Q: What does DFT (LDA) give for ScCoC2 (Amm2)?
A: The near-Fermi-level density of states (DOS, window half-width ≈ 0.2 eV) is 0.384 states/eV per atom, the ⟨v<sub>F</sub>⟩ is 2.775 10⁵ m/s, the polycrystalline shear modulus in the Voigt-Reuss-Hill approximation is 112.5 GPa, the aggregate Young's modulus Y (VRH) is 286.8 GPa, the Poisson's ratio (Hill) is 0.274 and the v<sub>L</sub> (polycrystal) is 8.217 km/s.

Task: estimate the DFT-PBEsol result for AlTaO4 (P2/c).
Answer: static dielectric constant κ 20

Q: What does DFT-r2SCAN give for antiperovskite Sc<sub>3</sub>SnC?
A: The lattice parameter along the a axis is 4.531 Å, the crystal density is 4.742 g/cm^3, the ⟨d<sub>NN</sub>⟩ is 2.453 Å and the mean Sn–neighbor distance (12 nearest neighbors) is 3.204 Å.
Experiment gives Sc3SnC (Pm-3m) a = 4.516 Å (cubic antiperovskite).

Q: What does DFT-PBEsol give for MgRuGa (#107)?
A: The near-Fermi-level density of states (DOS, window half-width ≈ 0.2 eV) is 0.503 states/eV per atom, the ⟨v<sub>F</sub>⟩ is 4.031 10⁵ m/s, the polycrystalline shear modulus in the Voigt-Reuss-Hill approximation is 61.88 GPa, the aggregate Young's modulus Y (VRH) is 152.5 GPa, the c<sub>11</sub> is 194.7 GPa and the c<sub>12</sub> is 93.59 GPa.

Task: estimate the r²SCAN+rVV10 result for Ti<sub>4</sub>TaCo<sub>3</sub> (#123).
Answer: near-Fermi-level density of states (DOS, window half-width ≈ 0.2 eV) 0.975 states/eV per atom

Task: estimate the GFN1-xTB (tight binding) result for HfSi<sub>3</sub>C<sub>4</sub> (#160).
Answer: V/N 13 Å³/atom

Q: What does DFT-PBEsol give for Ni<sub>2</sub>CuAl (#139) (under biaxial strain of -1% in the (001) plane)?
A: The near-Fermi-level density of states (DOS, window half-width ≈ 0.2 eV) is 0.350 states/eV per atom and the ⟨v<sub>F</sub>⟩ is 6.390 10⁵ m/s.

Task: estimate the DD-RSH-CAM result for CuGaC4N4 (P-43m).
Answer: calculated lowest direct band-gap energy E<sub>dir</sub> 7.519 eV

Q: What does r²SCAN+SOC give for In<sub>2</sub>GaAl<sub>3</sub>Sb<sub>6</sub> (#115)?
A: The V/N is 31 Å³/atom.

Q: What does HSE06+D3(BJ) give for Hf<sub>2</sub>PtS<sub>6</sub> (#164)?
A: The heat of formation is -1.4 eV atom⁻¹.

Q: What does DFT-r2SCAN give for Ru<sub>3</sub>Sb (#194) (remark: doubtful)?
A: The V/N is 15 Å³/atom.

Q: What does DFT-r2SCAN give for Ni<sub>4</sub>Au (#12)?
A: The net magnetization is 0.6 Bohr magnetons per atom.

Task: estimate the RPA@r²SCAN result for SnSe<sub>2</sub> (#166).
Answer: energy difference ΔE with respect to the octahedral 1T phase 3.78 meV/atom

Task: estimate the SevenNet-0 (machine-learned potential) result for NbGaF6 (P312) (remark: doubtful: it relaxed to a cell whose proportions differ from the given one's by over 8%).
Answer: V/N 19 Å³/atom

Task: estimate the r²SCAN+SOC result for ordered EuS<sub>0.25</sub>Se<sub>0.5</sub>Te<sub>0.25</sub> (#65).
Answer: calculated band-gap energy 0.0 eV

Task: estimate the r²SCAN+D3(BJ) result for Sr2Ca4TeSe5 (C2) (remark: doubtful: it includes the strain energy of another functional's geometry).
Answer: heat of formation -2.3 eV atom⁻¹

Task: estimate the DFT-r2SCAN result for ordered Sc<sub>0.5</sub>In<sub>0.5</sub>N (#166) (under biaxial strain of -0.75% in the (0001) plane).
Answer: V/N 12 Å³/atom

Q: What does SevenNet-0+D3(BJ) (machine-learned potential) give for RuNO<sub>2</sub>F<sub>6</sub> (#65) (at 1.5 GPa)?
A: The frequency of the lowest Γ-point optical mode (negative values denote imaginary frequencies) is -33.77 1/cm.

Task: estimate the MACE-MPA-0 (machine-learned potential) result for Ga3AlN3P (P3m1).
Answer: heat of formation -0.5 eV atom⁻¹

Q: What does DFT-r2SCAN give for RuIr<sub>2</sub> (#164)?
A: The elastic-constant Debye temperature T<sub>D</sub> is 480.1 K.

Task: estimate the DFT-PBEsol result for GaAl<sub>2</sub>As<sub>2</sub>P (#119).
Answer: static dielectric constant κ 12

Task: estimate the SevenNet-0 (machine-learned potential) result for Zr4InB2Se (P-6m2).
Answer: K<sub>0</sub> 113 GPa

Q: What does DFT-r2SCAN give for YScZn<sub>2</sub> (#123)?
A: The ab-plane ρ × λ is 11.52 10⁻¹⁶ Ω m².

Task: estimate the rev-vdW-DF2 result for TaPd (#51).
Answer: heat of formation -0.3 eV atom⁻¹